First-principles data

compound; symmetry; system; functional; remark; result
PtS7Sn3Te; R3m; -; hybrid DFT (HSE06); -; "calculated largest energy gap near the Fermi level 1.026 eV; calculated HOMO-LUMO gap 1.026 eV"
Cl6ReTl2; Fm-3m; substitutional tellurium impurity at the chlorine site (TeCl), 1 in 24; DFT (PBEsol); "not the ground state; doubtful: the cell's symmetry or starting geometry may have kept it from a lower structure"; "calculated largest energy gap near the Fermi level 0.222 eV; calculated HOMO-LUMO gap 0.000 eV"
TeAsI; C2/m; P substituting for As, 1 in 12; GW (G₀W₀@PBEsol); -; "calculated largest energy gap near the Fermi level 0.835 eV; calculated HOMO-LUMO gap 0.835 eV"
Cd2HgZn3S6; P3m1; Ga substituting for Zn (site 1 of 3), 1 in 12; SOGGA; doubtful: the moment doesn't fit the electron count, so bands are partly filled on this k-mesh; "calculated largest energy gap near the Fermi level 0.450 eV; calculated HOMO-LUMO gap 0.000 eV"
Ag3AsS4; Pmn2_1; substitutional gallium impurity at the arsenic site (GaAs), 1 in 4; hybrid DFT (HSE06); doubtful; calculated largest energy gap near the Fermi level 1.330 eV
BrF6K; R-3m; substitutional cesium impurity at the potassium site (CsK), 1 in 8; DD-RSH-CAM; -; "calculated largest energy gap near the Fermi level 8.062 eV; calculated HOMO-LUMO gap 8.062 eV"
Li2BaSiTe4; I-42m; -; SCAN0; -; "calculated largest energy gap near the Fermi level 2.265 eV; calculated HOMO-LUMO gap 2.265 eV"
BaF6Sn; Fm-3m; neutral copper interstitial (Cu(i)), 32-atom cell; hybrid DFT (HSE06); doubtful; calculated largest energy gap near the Fermi level 1.717 eV
HfS8TiZr2; P3m1; -; B1WC; -; "calculated largest energy gap near the Fermi level 1.270 eV; calculated HOMO-LUMO gap 1.270 eV"
AcBr2I; Cmcm; neutral antisite bromine on the iodine sublattice (BrI), 24-atom cell; HSE06+D3(BJ); -; "calculated largest energy gap near the Fermi level 3.870 eV; calculated HOMO-LUMO gap 3.870 eV"
NO2TiY; I2_12_12_1; substitutional sulfur impurity at the nitrogen site (SN), 1 in 8; DFT (r2SCAN); -; "calculated largest energy gap near the Fermi level 1.872 eV; calculated HOMO-LUMO gap 0.000 eV"
AuHgRbS2; P-1; -; HISS; -; "calculated largest energy gap near the Fermi level 2.828 eV; calculated HOMO-LUMO gap 2.828 eV"